Calculated properties

crystal & symmetry & functional & remark & result \\
\hline
PbZrO$_{4}$ & I4$_{1}$/a & r2SCAN meta-GGA & - & density 8.24 g cm⁻³; energy above the lowest-energy combination of other phases 47 meV/atom; atomization energy per atom 5.62 eV atom⁻¹ \\
LuMoC$_{2}$ & Pnma & r2SCAN meta-GGA & - & total magnetic moment per atom 0.00 Bohr magnetons per atom \\
BaGdCl$_{5}$ & C2/c & Boltzmann equation in r2SCAN+rVV10 & without scattering by spins & max/min LTC anisotropy at 300 K (DFT-r2SCAN + BTE) 1.82; κ$_{lat}$ along the lowest-conductivity axis (T = 300 K, BTE, r²SCAN) 0.68 W/m·K; r²SCAN+rVV10 κ$_{l}$,avg at T = 300 K 0.918 W/m·K \\
Ti$_{3}$Ni$_{4}$P$_{4}$ & Immm & r2SCAN meta-GGA & - & volume 12.3 A^3/atom \\
ordered GaSb$_{0.5}$P$_{0.5}$ & R3m & r2SCAN meta-GGA & - & volume 24.4 A^3/atom \\
PuPd$_{8}$ & I4/mmm & r2SCAN meta-GGA & - & density 12.63 g cm⁻³; energy above the lowest-energy combination of other phases -30 meV/atom; atomization energy per atom 4.38 eV atom⁻¹; total density of states (TDOS) at E$_{F}$ 0.64 per eV per atom \\
KAs & P2$_{1}$2$_{1}$2$_{1}$ & phonons at Γ and the response to a field (r2SCAN) & - & static permittivity entered in the AMSET transport calculation 10.4; effective polar-optical-phonon (POP) energy 14 meV \\
ordered InAs$_{0.25}$P$_{0.75}$ & Amm2 & HSE06 hybrid DFT & - & ε$_{s}$ 12.6 \\
SbTeCl & P3m1 & r2SCAN meta-GGA & - & density 4.83 g cm⁻³; energy above the lowest-energy combination of other phases 1 meV/atom; atomization energy per atom 2.57 eV atom⁻¹ \\
Li$_{3}$YMg$_{4}$ & Im$\bar{3}$m & r2SCAN meta-GGA & - & largest atomic magnetic moment 0.58 μ_B; magnetisation μ$_{0M}$ 0.14 T; abs(P(E$_{F}$)) 36 % \\
Bi$_{2}$(SeO$_{3}$)$_{3}$ (bismuth(III) selenite) & P2$_{1}$/c & r2SCAN meta-GGA & - & r2SCAN high-frequency relative permittivity 4.35 \\
PbCr$_{4}$S$_{8}$ & F$\bar{4}$3m & r2SCAN, Reuss's bound at 300 K & - & r2SCAN-calculated K$_{Reuss}$ at 300 K 57.4 GPa \\